DFT results

## NiRh2B2 (C2/c, #15)
DFT-r2SCAN results
field gradient Vzz (B): 0.58 ×10²¹ V/m²
field gradient's asymmetry (B): 0.57
quadrupole coupling size (B): 0.565 MHz
highest NQR line (B): 0.297 MHz

## Ba2Pb3O8 (C2/m)
DFT-r2SCAN results
gap slope with pressure: 32.7 meV/GPa
theoretical gap slope with log volume: -2.80 eV
theoretical least direct gap slope with log volume: -3.53 eV
hydrostatic bulk modulus: 85.6 GPa

## Rb3Pm2ScTe6 (C2/m, #12)
r2SCAN+rVV10 results
formation energy: -1.59 eV per atom

## Pt2Cu3Au (P4/mmm)
DFT-r2SCAN results
formation energy: -0.14 eV per atom